non-crystalline SiO2 with 4.1 surface OH groups per square nanometer, Hf(NO3)4 adsorbed on a full inhibitor layer of acetic acid (bound by AcOH + OH* → C2H3O2* + H2O; 3.4 per nm²), less one molecule per cell,, 1.45 nm² cell, gas at 10 Pa; transition-state theory on ωB97M-V//r2SCAN+rVV10 (remark: not checked against measurements; one patch of a glass that a learned potential made; the slab has a lower form; with estimated vibrations); log10 θ_eq of the intact molecule at 250 °C, neglecting reactions: -1.6